Computed values

quartz (SiO2) [P3_221], Li–N defect pair (Li_i–N_O), C1 geometry, q = +1 by r2SCAN meta-GGA → average N–Si bond length over 2 bonds to the defect N 1.724 Å, total spin moment m_spin 1 Bohr magnetons